Computed values

- ordered AgCl₀.₈Br₀.₂ (C2/m), (001)-plane biaxial strain: +3%, cell clamped out of plane: MACE-MPA-0 (machine-learned potential) total energy per atom referenced to zero strain 9.836 meV/atom, average in-plane stress (σxx + σyy)/2 (tensile > 0) 2.067 GPa
- La₅Si₅I₃ (C2/m), -3% equibiaxial strain in (001): PET-OMat-S (machine-learned potential) total energy per atom referenced to zero strain 12.54 meV/atom, average in-plane stress (σxx + σyy)/2 (tensile > 0) -2.322 GPa
- ordered Sc₀.₅In₀.₅N (P3m1), +1.2% equibiaxial strain in (0001): DFT-LDA total energy per atom referenced to zero strain 2.340 meV/atom, average in-plane stress (σxx + σyy)/2 (tensile > 0) 2.187 GPa
- Fe₆CoPt (P4/mmm), uniaxial strain ∥ [110]: -1.2%: EAM (force field) total energy per atom referenced to zero strain 0.675 meV/atom, uniaxial stress (+ tensile, − compressive) -1.547 GPa
- cubic SrTiO3 (Pm-3m), -2% biaxial strain in the (111) plane: rigid-ion Morse (force field) total energy per atom referenced to zero strain 12.02 meV/atom, average in-plane stress (σxx + σyy)/2 (tensile > 0) -8.263 GPa
- L12 LiAl₃, uniaxial strain ∥ [111]: +1.5%: CHGNet 0.3.0 (machine-learned potential) total energy per atom referenced to zero strain 0.613 meV/atom, uniaxial stress (+ tensile, − compressive) 0.821 GPa
- HfTaTi₂O₈ (Pmmm), -0.5% equibiaxial strain in (001): CHGNet 0.3.0 (machine-learned potential) total energy per atom referenced to zero strain 0.889 meV/atom, average in-plane stress (σxx + σyy)/2 (tensile > 0) -2.502 GPa
- Ni₆BSi₂ (P6̄2m), uniaxial strain ∥ [0001]: +0.8%: PET-MAD-S 1.6 (machine-learned potential) total energy per atom referenced to zero strain 0.130 meV/atom, uniaxial stress (+ tensile, − compressive) 0.495 GPa
- Li₃Cd (Fm3̄m), uniaxial strain ∥ [111]: -1.5%: PET-OMAD-S (machine-learned potential) total energy per atom referenced to zero strain 0.610 meV/atom, uniaxial stress (+ tensile, − compressive) -0.730 GPa
- Sb₂SeTe₂, two-dimensional structure, uniaxially strained by +0.75% along a shortest lattice vector: r²SCAN total energy per atom referenced to zero strain 0.308 meV/atom, uniaxial stress (tension positive) 0.447 N/m
- zinc-blende boron monophosphide, uniaxial strain ∥ [110]: -2%: PBE+D3(BJ) total energy per atom referenced to zero strain 5.737 meV/atom, uniaxial stress (+ tensile, − compressive) -7.993 GPa
- 3C-metallic silver, uniaxial strain ∥ [110]: +3%: GGA-PBEsol (remark: doubtful) total energy per atom referenced to zero strain 0.736 meV/atom
- CaHf₂O₅ (Cmcm), -0.75% equibiaxial strain in (001): MACE-MPA-0 (machine-learned potential) total energy per atom referenced to zero strain 1.461 meV/atom, average in-plane stress (σxx + σyy)/2 (tensile > 0) -2.096 GPa
- ordered Al₀.₇₅In₀.₂₅As (P4̄3m), uniaxial strain ∥ [110]: -0.5%: r²SCAN total energy per atom referenced to zero strain 0.198 meV/atom, uniaxial stress (+ tensile, − compressive) -0.532 GPa
- NaYbS₂ (R3̄m), +2% strain along [0001], no Poisson relaxation: LAK (remark: 4f levels left out) total energy per atom referenced to zero strain 3.081 meV/atom, uniaxial stress (+ tensile, − compressive) 1.698 GPa
- corundum-type diindium trioxide, uniaxial strain ∥ [112̄0]: +0.75%: GGA-PBEsol total energy per atom referenced to zero strain 0.377 meV/atom, uniaxial stress (+ tensile, − compressive) 1.383 GPa
- TaW₃Si₃Ge (Pmm2), -0.8% equibiaxial strain in (100): PET-OMAD-S (machine-learned potential) total energy per atom referenced to zero strain 1.514 meV/atom, average in-plane stress (σxx + σyy)/2 (tensile > 0) -2.191 GPa
- CoNiCu₂ (Pmm2), +2% strain along [100], no Poisson relaxation: EAM (force field) total energy per atom referenced to zero strain 3.387 meV/atom, uniaxial stress (+ tensile, − compressive) 4.479 GPa
- ordered CdSe₀.₂Te₀.₈ (R3m), -1.2% equibiaxial strain in (0001): PET-OMat-S (machine-learned potential) total energy per atom referenced to zero strain 2.220 meV/atom, average in-plane stress (σxx + σyy)/2 (tensile > 0) -0.840 GPa
- silicon(IV) oxide (P6₂22), -1.5% equibiaxial strain in (112̄0): GGA-PBE (remark: doubtful) total energy per atom referenced to zero strain 4.191 meV/atom
- famatinite-type Ga₀.₇₅Al₀.₂₅As, +1.5% equibiaxial strain in (100): GGA-PBEsol total energy per atom referenced to zero strain 3.393 meV/atom, average in-plane stress (σxx + σyy)/2 (tensile > 0) 1.584 GPa
- Sr₂CaTi₂O₇ (I4mm), sheared by +1.5% between the [001] and [110] axes: MACE-MPA-0 (machine-learned potential) (remark: doubtful: the cells may differ in a second way, such as a distortion that only some of them made, so their differences needn't come from the stated change) total energy per atom referenced to zero strain -0.038 meV/atom, tangential stress 0.754 GPa
- Y₂ScAlN₄ (R3̄m), (101̄0)-plane biaxial strain: +1.5%, cell clamped out of plane: r²SCAN total energy per atom referenced to zero strain 7.790 meV/atom, average in-plane stress (σxx + σyy)/2 (tensile > 0) 6.570 GPa
- TiIrCo2 (P4/mmm), +1% biaxial strain in the (110) plane, other dimensions held: MACE-MPA-0 (machine-learned potential) total energy per atom referenced to zero strain 3.646 meV/atom, average in-plane stress (σxx + σyy)/2 (tensile > 0) 4.477 GPa
- lanthanum aluminium oxide (I4/mcm), uniaxial strain ∥ [001]: +1%: PET-MAD-S 1.6 (machine-learned potential) total energy per atom referenced to zero strain 0.807 meV/atom, uniaxial stress (+ tensile, − compressive) 2.364 GPa
- CdZn₃S₃Se (Pm), +0.5% equibiaxial strain in (001): GGA-PBEsol total energy per atom referenced to zero strain 0.291 meV/atom, average in-plane stress (σxx + σyy)/2 (tensile > 0) 0.572 GPa
- Cs₄Au₆S₅ (P31m), +1.5% strain along [0001], no Poisson relaxation: GGA-PBEsol total energy per atom referenced to zero strain 0.291 meV/atom, uniaxial stress (+ tensile, − compressive) 0.188 GPa
- ordered In₀.₇₅Ga₀.₂₅N (Cm), -1.2% equibiaxial strain in (001): GGA-PBE total energy per atom referenced to zero strain 2.978 meV/atom, average in-plane stress (σxx + σyy)/2 (tensile > 0) -2.686 GPa
- CoFe₃ (P4/mmm), +1.5% equibiaxial strain in (001): GGA-PBEsol (remark: doubtful) total energy per atom referenced to zero strain 3.735 meV/atom
- WMo₃S₃Se₅ (P3m1), -1.5% equibiaxial strain in (0001): PET-MAD-S 1.6+D3(BJ) (machine-learned potential) total energy per atom referenced to zero strain 6.441 meV/atom, average in-plane stress (σxx + σyy)/2 (tensile > 0) -3.682 GPa
- Zn₃Ga (Immm), +2% equibiaxial strain in (001): GGA-PBE (remark: doubtful) total energy per atom referenced to zero strain 3.778 meV/atom
- Al₂TaNbO₈ (Cm), (001)-plane biaxial strain: -3%, cell clamped out of plane: PET-MAD-S 1.6+D3(BJ) (machine-learned potential) total energy per atom referenced to zero strain 28.99 meV/atom, average in-plane stress (σxx + σyy)/2 (tensile > 0) -14.07 GPa